With HSE06, we obtain for an N vacancy near the interface of SiO2 on GaN(1-100) (4.4 Å into the GaN from interface 1, at a site bonded to 4 Ga) (remark: one site in one model) a net spin moment (charge state +2) of 1 μB, a shortest distance across the vacancy, Ga-Ga (charge state +2) of 3.53 Å and a largest Hirshfeld spin of one atom, on Ga (charge state +2) of 0.15 μB.
Calculations on interstitial C close to the interfaces between SiO2 and both polar basal faces of 4H-SiC (model 3) (0.6 Å into the amorphous SiO2 from interface 2, the C face, (000-1), of 4H-SiC against SiO2, bonded to 1 C + 1 O at charge +2, bonded to 1 C + 1 H + 2 Si at charge -2) with HSE06 (remark: one site in one model; the defect moves or rebonds away from this site) yield a net spin moment (charge state -1) of 1 μB, a length of the C atom's shortest bond, to O (charge state -1) of 1.383 Å, an intrinsic atomic orbital (IAO) charge of the C atom (charge state -1) of -0.20 e and a largest Hirshfeld spin of one atom, on C (charge state -1) of 0.50 μB.
Calculations on O-site C with added H close to the a-Al2O3/a-InGaZnO4 interface (3.5 angstroms inside the InGaZnO4 (amorphous) from interface 2) with HSE06 (remark: one site in one model) yield a net spin moment (charge state +2) of 1 μB and a largest Hirshfeld spin of one atom, on C (charge state +2) of 0.37 μB.
With HSE06, we obtain for interstitial H near the interfaces of ZrO2 over SiO2 on Si(001) (0.7 Å into amorphous SiO2 from interface 2 = first SiO2/ZrO2 boundary, +1 state bonded to 1 O, -1 state bonded to 2 Zr) (remark: one site in one model; its depth differs with its charge) a net spin moment (charge state -1) of 0.00 μB, a length of the H atom's shortest bond, to Zr (charge state -1) of 1.905 Å and an intrinsic atomic orbital (IAO) charge of the H atom (charge state -1) of -0.21 e.